First-principles data

compound, case, functional, remark, transition-state interatomic distance of the Cl–Si bond made in the reaction [Å], d(Si–Si) at the TS (bond formed) [Å], transition-state interatomic distance of the Si–Cl bond broken in the reaction [Å], lower-bound estimate of the transition structure's imaginary frequency [cm⁻¹]
Si(001)-(2×1) with no spectator adsorbates around the reaction site, "reaction SiH2Cl* → SiH2* + Cl* (decomposition of an adsorbed fragment; the group's Cl moves to a surface Si atom that is two bonds from its site, and its Si atom bonds to a surface Si atom that is bonded to its site) at neighbouring atoms of two dimers in one row (Si-SiH2Cl and Si-Cl), A = 2.36 nm² per surface cell", r2SCAN+rVV10, its electronic state is in doubt, 2.27, 3.04, 2.42, 135